{"compound": "K2TaNbO6", "space_group": "R3m", "system": "2 + 2 superlattice", "method": "DFT (r2SCAN)", "mean atomic volume [Å³ per atom]": 13}